DFT results

We ran r²SCAN on CaO4Y2 (Pnma) (absolute temperature 300 K) and found that its median speed of the phonons responsible for heat conduction along the easiest heat-flow direction is 2.3 km/s and its median lifetime of heat-carrying phonons along the direction of highest thermal conductivity is 1.4 ps. When Na5WO4N (Cmc21) is calculated with r²SCAN (remark: signs depend on the cell's orientation), the piezoelectric stress coefficient e15 is 0.11 C m⁻², the piezoelectric stress coefficient e24 is -0.11 C m⁻², the piezoelectric stress coefficient e31 is 0.23 C m⁻², the piezoelectric stress coefficient e32 is 0.04 C m⁻² and the piezoelectric stress coefficient e33 is -0.26 C m⁻². We ran r2SCAN with spin–orbit coupling on free carriers (electrons) in Ag2MgSiTe4 (I-42m) (remark: The undoped crystal's own electrons and holes change the coefficient by 10 μV/K or more up to 10¹⁸ per cm³ at 900 K, and the second set's often at heavier doping and lower temperature too. Those values hang on the gap, and on giving electrons and holes the same relaxation time. r2SCAN usually makes a gap too narrow. HSE06 gives these bands a gap of 1.22 eV) and found that its thermoelectric power at 900 K and a carrier density of 1e+18 cm⁻³ is -525 μV K⁻¹, its thermoelectric power at 900 K and a carrier density of 1e+19 cm⁻³ is -397 μV K⁻¹, its thermoelectric power at 900 K and a carrier density of 1e+20 cm⁻³ is -226 μV K⁻¹ and its thermoelectric power at 900 K and a carrier density of 1e+21 cm⁻³ is -98 μV K⁻¹. We ran PBEsol+U on Ba6Ni5O15 (R32) and found that its max. longitudinal piezo coefficient e is 0.22 C m⁻², its largest longitudinal piezoelectric modulus d is 2.4 pC/N, its maximum shear piezoelectric coefficient d is 4.8 pC/N, its absolute hydrostatic piezoelectric constant dh is 0.0 pC/N, its maximum longitudinal piezoelectric voltage coefficient is 16.4 mV m/N and its maximum thickness-mode electromechanical coupling coefficient k_t² is 0.2 %. When CeOsSi (P4/nmm) is calculated with r²SCAN, the square root of the c-axis mean-square displacement (MSD) of Ce at 298 K is 0.080 Å, the 298 K rms displacement ⟨u_⊥c²⟩^(1/2) of cerium atoms is 0.081 Å, the square root of the c-axis mean-square displacement (MSD) of Os at 298 K is 0.087 Å, the 298 K rms displacement ⟨u_⊥c²⟩^(1/2) of osmium atoms is 0.057 Å, the square root of the c-axis mean-square displacement (MSD) of Si at 298 K is 0.086 Å and the 298 K rms displacement ⟨u_⊥c²⟩^(1/2) of silicon atoms is 0.072 Å. We ran r2SCAN+rVV10 on zincblende gallium(III) antimonide and found that its Ga–Sb nearest-neighbor distance is 2.64 Å. We ran r²SCAN on sodium yttrium oxide (NaYO2) (C2/c) and found that its largest ωLO among the polar modes is 601 1/cm. When iridium(III) fluoride (IrF3) (Fd-3m) is calculated with r²SCAN, the root-mean-square displacement of Ir along one axis at 298 K is 0.078 Å and the root-mean-square displacement of F along one axis at 298 K is 0.121 Å.